Crystal	Symmetry	Method	Remark	Result
SnGe2SiSe8	#81	TASK	-	hole mass (harmonic mean over directions) 0.586 m_e
SrSbO2Cl	#63	DFT (PBEsol)	-	hole mass (harmonic mean over directions) 2.471 m_e; shear modulus (Hill average) 27.67 GPa; Young's modulus (Hill average) 70.88 GPa; Poisson's ratio (Hill average) 0.281; longitudinal speed of sound in a polycrystal 4.254 km/s; transverse speed of sound in a polycrystal 2.348 km/s
CsLiHfBr4Cl2	#5	SG4	doubtful	hole mass (harmonic mean over directions) 6.072 m_e
LiYS2	#160	rSCAN	-	hole mass (harmonic mean over directions) 0.639 m_e
Be2Si2As3P	#5	DFT (PBEsol)	-	hole mass (harmonic mean over directions) 0.256 m_e; shear modulus (Hill average) 61.41 GPa; Young's modulus (Hill average) 148.8 GPa; highest zone-centre vibration of the computed cell 575.4 cm⁻¹; energy of mixing from BeSiP2 and BeSiAs2 in the I-42d structure 3.423 meV/atom; Poisson's ratio (Hill average) 0.212
MgHgZn2Te4	#115	r2SCAN+D4	-	hole mass (harmonic mean over directions) 0.240 m_e
In2Al2GaP4As	#44	MVS	-	hole mass (harmonic mean over directions) 0.384 m_e
Co4As3PSeS3	#146	DFT (r2SCAN)	-	hole mass (harmonic mean over directions) 0.469 m_e; highest zone-centre vibration of the computed cell 405.2 cm⁻¹; energy of mixing from Co4P4SeS3 and Co4As4SeS3 in the R3 structure -2.342 meV/atom
K2NaSbS2Se2	Fmm2	DFT (PBEsol)	-	hole mass (harmonic mean over directions) 1.064 m_e; shear modulus (Hill average) 6.61 GPa; Young's modulus (Hill average) 17.65 GPa; highest zone-centre vibration of the computed cell 348.0 cm⁻¹; Poisson's ratio (Hill average) 0.336; longitudinal speed of sound in a polycrystal 2.827 km/s
Mg4Cd2Te3S3	#1	TASK	-	hole mass (harmonic mean over directions) 0.719 m_e
KVCl6	#148	DFT (r2SCAN)	doubtful	hole mass (harmonic mean over directions) 2.515 m_e
Ga2SiSe	#122	TM	doubtful: the cell isn't fully relaxed	hole mass (harmonic mean over directions) 0.205 m_e
Ag2POF5	#44	r2SCAN+D3(BJ)	doubtful	hole mass (harmonic mean over directions) 9.333 m_e
CuAgCdSnS2Se2	#1	r2SCAN+D3(BJ)	doubtful: the gap is so narrow that the bands may be inverted	hole mass (harmonic mean over directions) 0.151 m_e
MgAg2SnSSe3	#8	HLE17	doubtful	hole mass (harmonic mean over directions) 0.498 m_e
InGaAlAs3	#44	DFT (r2SCAN)	-	hole mass (harmonic mean over directions) 0.163 m_e
LiLa2CuO2S2	#115	AM05	-	hole mass (harmonic mean over directions) 0.772 m_e
CdIn4P4S	#160	DFT (PBEsol)	-	hole mass (harmonic mean over directions) 0.138 m_e; shear modulus (Hill average) 29.11 GPa; Young's modulus (Hill average) 76.03 GPa; elastic constant C11 111.7 GPa; elastic constant C12 45.54 GPa
Cd2Mg3ZnO6	#1	DFT (r2SCAN)	doubtful	hole mass (harmonic mean over directions) 0.997 m_e
HfSi2C3	#156	DFT (r2SCAN)	-	hole mass (harmonic mean over directions) 2.046 m_e
NaSr2InI6	R3	DFT (r2SCAN)	-	hole mass (harmonic mean over directions) 6.132 m_e; highest zone-centre vibration of the computed cell 128.3 cm⁻¹
Cs2NiPdCoS4	#12	DFT (r2SCAN)	doubtful	hole mass (harmonic mean over directions) 3.884 m_e
Ga2AlPAs2	#156	WC	-	hole mass (harmonic mean over directions) 0.140 m_e
RbK4AgSb2	R-3m	vdW-DF3-opt1	-	hole mass (harmonic mean over directions) 0.811 m_e
Ruddlesden–Popper Ba3Hf2S7	#139	TASK	-	hole mass (harmonic mean over directions) 0.879 m_e
MgSiO3	P21/m	DFT (PBEsol)	-	hole mass (harmonic mean over directions) 5.474 m_e
ordered Mg0.5Zn0.5Se	#160	DFT (PBEsol)	-	hole mass (harmonic mean over directions) 0.309 m_e; shear modulus (Hill average) 19.78 GPa; Young's modulus (Hill average) 53.02 GPa; elastic constant C11 87.49 GPa; elastic constant C12 40.94 GPa
Rb2K2Au4Se3S	Imm2	DFT (PBEsol)	-	hole mass (harmonic mean over directions) 0.759 m_e; highest zone-centre vibration of the computed cell 328.5 cm⁻¹; energy of mixing from RbKAu2S2 and RbKAu2Se2 in the Amm2 structure 2.522 meV/atom
CaYCuS3	C2/m	DFT (PBEsol)	-	hole mass (harmonic mean over directions) 0.476 m_e; shear modulus (Hill average) 36.28 GPa; Young's modulus (Hill average) 91.52 GPa; Poisson's ratio (Hill average) 0.261; longitudinal speed of sound in a polycrystal 5.324 km/s
RbLiTlSb	#160	DFT (r2SCAN)	-	hole mass (harmonic mean over directions) 0.428 m_e
Na2Al2S3Te	C2	vdW-DF3-opt2	doubtful	hole mass (harmonic mean over directions) 1.508 m_e
Na2SrSiO4	#121	DFT (PBEsol)	-	hole mass (harmonic mean over directions) 3.603 m_e; shear modulus (Hill average) 23.77 GPa; Young's modulus (Hill average) 64.53 GPa; elastic constant C11 159.6 GPa; elastic constant C12 6.96 GPa